Simulation summary

DFT (PBEsol) run on TiNbSiGe (space group Pmmm), +3% uniaxial strain along [001], other dimensions held finished: density of states within about 0.2 eV of the Fermi level = 0.588 states/eV per atom, energy relative to the unstrained cell = 10.69 meV/atom, uniaxial stress, positive in tension = 7.238 GPa
DFT (PBE) run on CdAg2Li (space group No. 225) finished: density of states within about 0.2 eV of the Fermi level = 0.292 states/eV per atom, mean Fermi velocity = 12.11 10⁵ m/s
PW91 run on NaBi (space group P4/mmm) finished: volume = 29.2 Å³/atom
DFT (PBE) run on Al2InNP2 (space group No. 156) finished: bulk modulus = 85 GPa